DFT results

Compound, Space group, Functional, Result
InGaNAs, R3m, MACE-MPA-0 (machine-learned potential), elastic stiffness coefficient c44 21.67 GPa
Ge2Sn, "P3m1, no. 156", DFT (LDA), formation energy 0.06 eV/atom